Simulation summary

compound; case; functional; remark; result
amorphous oxide of In and Ga in the atomic ratio 1:2; "O atom (bonded to 2 In and 1 Ga; 3.18 Å from the defect) at an O vacancy holding two H (charge +2; as one H on metal and a hydroxyl; the missing O was bonded to 2 Ga; nearest metals Ga at 1.8 Å, Ga at 2.0 Å, Ga at 2.7 Å, In at 3.3 Å and In at 3.5 Å)"; LAK on r2SCAN geometries; "such values missed their lab check; a learned potential made the glass; the sign means little, as η is near 1"; quadrupole coupling C_Q of ¹⁷O -4.31 MHz
amorphous oxide of Ga and Zn in the atomic ratio 2:1; "O atom (bonded to 2 Ga and 1 Zn; 2.95 Å from the defect) at an O vacancy (charge +2; the missing O was bonded to 3 Ga; nearest metals Ga at 2.5 Å, Ga at 3.3 Å, Zn at 3.3 Å, Zn at 3.4 Å and Ga at 3.5 Å)"; DFT (r2SCAN); "such values missed their lab check; a learned potential made the glass; includes a lasting rearrangement of the glass; the sign means little, as η is near 1"; "quadrupole coupling C_Q of ¹⁷O -5.41 MHz; field-gradient asymmetry η 0.91"
amorphous In-Ga oxide (In:Ga = 1:5); "O atom (bonded to 1 In and 2 Ga; 3.87 Å from the defect) at an O vacancy (charge 0; the missing O was bonded to 3 Ga; nearest metals Ga at 1.4 Å, Ga at 1.6 Å, Ga at 2.8 Å, Ga at 3.2 Å and Ga at 3.4 Å)"; LAK on r2SCAN geometries; "such values missed their lab check; a learned potential made the glass; the sign means little, as η is near 1"; quadrupole coupling C_Q of ¹⁷O 3.98 MHz
amorphous oxide of Ga and Zn in the atomic ratio 5:1; "O atom (bonded to 2 Ga and 1 Zn; 3.73 Å from the defect) at interstitial H (charge +1; as a hydroxyl; nearest metals Ga at 2.4 Å, Zn at 2.6 Å, Ga at 2.6 Å, Zn at 3.1 Å and Ga at 3.1 Å)"; LAK on r2SCAN geometries; "such values missed their lab check; a learned potential made the glass; includes a lasting rearrangement of the glass"; quadrupole coupling C_Q of ¹⁷O 5.69 MHz
amorphous form of InGaZnO4; "O atom (bonded to 1 In, 1 Ga and 1 Zn; 2.48 Å from the defect) at interstitial H (charge -1; as H on metal; nearest metals In at 1.8 Å, In at 2.2 Å, Zn at 2.4 Å, Ga at 3.1 Å and Ga at 3.3 Å)"; DFT (r2SCAN); "such values missed their lab check; a learned potential made the glass; usually not the lowest form at this charge; includes a lasting rearrangement of the glass"; "quadrupole coupling C_Q of ¹⁷O 4.90 MHz; field-gradient asymmetry η 0.46"
amorphous oxide of Ga and Zn in the atomic ratio 1:5; O atom (bonded to 1 Ga and 3 Zn at 1.87 to 2.15 Å), pristine, quenched model 6; LAK on r2SCAN geometries; "such values missed their lab check; a learned potential made the glass"; quadrupole coupling C_Q of ¹⁷O 1.74 MHz
amorphous phase of In-Ga-Zn-O with 1:4:1 cation stoichiometry; "O atom (bonded to 2 In and 1 Zn; to 2 In, 1 Ga and 1 Zn without the defect; 3.75 Å from the defect) at interstitial H (charge +1; as a hydroxyl; nearest metals Ga at 2.3 Å, In at 2.8 Å, Ga at 3.0 Å, Zn at 3.1 Å and Ga at 3.2 Å)"; DFT (r2SCAN); "such values missed their lab check; a learned potential made the glass; includes a lasting rearrangement of the glass; the sign means little, as η is near 1"; "quadrupole coupling C_Q of ¹⁷O -2.27 MHz; field-gradient asymmetry η 0.96"
amorphous phase of In-Ga-Zn-O with 3:1:1 cation stoichiometry; "O atom (bonded to 4 In; 2.92 Å from the defect) at interstitial H (charge -1; as H on metal; nearest metals In at 1.8 Å, In at 2.3 Å, In at 2.7 Å, In at 3.0 Å and Ga at 3.2 Å)"; DFT (r2SCAN); "such values missed their lab check; a learned potential made the glass; usually not the lowest form at this charge"; "quadrupole coupling C_Q of ¹⁷O -1.58 MHz; field-gradient asymmetry η 0.53"
amorphous In-Ga-Zn oxide (In:Ga:Zn = 3:2:1); "O atom (bonded to 4 In; 3.63 Å from the defect) at interstitial H (charge -1; as H on metal; nearest metals Ga at 1.6 Å, Ga at 2.9 Å, In at 3.0 Å, Zn at 3.5 Å and Ga at 3.5 Å)"; LAK on r2SCAN geometries; "such values missed their lab check; a learned potential made the glass; usually not the lowest form at this charge"; quadrupole coupling C_Q of ¹⁷O 3.02 MHz
amorphous oxide of In and Zn in the atomic ratio 5:1; "O atom (bonded to 4 In; 3.71 Å from the defect) at an O vacancy (charge 0; the missing O was bonded to 2 In and 1 Zn; nearest metals In at 1.2 Å, In at 2.1 Å, Zn at 2.2 Å, Zn at 3.1 Å and In at 3.4 Å)"; HSE06 on r2SCAN geometries; "such values missed their lab check; a learned potential made the glass"; quadrupole coupling C_Q of ¹⁷O 3.76 MHz
amorphous phase of In-Ga-Zn-O with 2:3:1 cation stoichiometry; O atom (bonded to 2 In and 2 Ga at 1.88 to 2.29 Å), pristine, quenched model 5; r2SCAN with semicore states; "such values missed their lab check; a learned potential made the glass"; quadrupole coupling C_Q of ¹⁷O -2.70 MHz
amorphous oxide of Ga and Zn in the atomic ratio 1:2; "O atom (bonded to 3 Ga; 3.73 Å from the defect) at interstitial H (charge -1; as a hydroxyl; nearest metals Ga at 2.3 Å, Zn at 2.4 Å, Ga at 2.6 Å, Ga at 2.7 Å and Zn at 2.8 Å)"; DFT (r2SCAN); "such values missed their lab check; a learned potential made the glass; it may ionize in a larger cell; metals trap two of the electrons, and in HSE06 such forms are almost never as stable as charge +1"; "quadrupole coupling C_Q of ¹⁷O 5.95 MHz; field-gradient asymmetry η 0.12"
amorphous In-Ga oxide (In:Ga = 3:1); "O atom (bonded to 4 In; 2.34 Å from the defect) at interstitial H (charge -1; as H on metal; nearest metals In at 1.8 Å, In at 1.9 Å, In at 2.9 Å, In at 3.2 Å and In at 3.3 Å)"; DFT (r2SCAN); "such values missed their lab check; a learned potential made the glass; usually not the lowest form at this charge"; "quadrupole coupling C_Q of ¹⁷O 3.52 MHz; field-gradient asymmetry η 0.15"
amorphous In-Ga-Zn oxide (In:Ga:Zn = 2:1:3); O atom (bonded to 1 In, 1 Ga and 2 Zn at 1.87 to 2.34 Å), defect-free, quenched sample 7; r2SCAN with semicore states; "such values missed their lab check; a learned potential made the glass"; quadrupole coupling C_Q of ¹⁷O -1.39 MHz
amorphous oxide of In and Zn in the atomic ratio 1:3; "O atom (bonded to 4 Zn; 2.54 Å from the defect) at an O vacancy with one H 3.7 Å away (charge -1; as H on metal; the missing O was bonded to 4 Zn; the metals nearest to the vacant site are Zn at 1.3 Å, Zn at 1.7 Å, Zn at 1.7 Å, Zn at 2.8 Å and In at 3.3 Å)"; DFT (r2SCAN); "such values missed their lab check; a learned potential made the glass; it may ionize in a larger cell; metals trap two of the electrons, and in HSE06 such forms are almost never as stable as charge +1; includes a lasting rearrangement of the glass"; "quadrupole coupling C_Q of ¹⁷O -1.74 MHz; field-gradient asymmetry η 0.49"
amorphous In-Ga oxide (In:Ga = 1:1); "O atom (bonded to 2 In and 1 Ga; 3.08 Å from the defect) at an O vacancy (charge +2; the missing O was bonded to 3 In and 1 Ga; nearest metals In at 2.4 Å, In at 2.4 Å, Ga at 2.5 Å, In at 2.6 Å and Ga at 3.1 Å)"; LAK on r2SCAN geometries; "such values missed their lab check; a learned potential made the glass; includes a lasting rearrangement of the glass"; quadrupole coupling C_Q of ¹⁷O 4.67 MHz